Simulation summary

compound & space group & theory & wavelength (dip in reflectance) [nm] & reflectance (dip in reflectance) [%] \\
\hline
Sr$_2$Pd$_6$ZnAs & #12 & r2SCAN & 690 & 48 \\
YZn5Ga2 & Immm & r2SCAN & 580 & 58 \\
LaMgPd & #51 & r2SCAN & 410 & 42 \\
ordered Cu$_3$In$_{0.2}$Al$_{0.8}$ & #123 & r2SCAN & 570 & 41 \\